mBJ predicts that BiCuSeO in P4/nmm (at 2.5 GPa) has a calculated band gap of 0.88 eV. Measurements on BiCuSeO (ZrCuSiAs type, P4/nmm) at ambient pressure find a band gap of 0.8 eV.

GW (G0W0@PBE) predicts that BaSrHfSnO<sub>6</sub> in F-43m has a calculated band gap of 5.75 eV.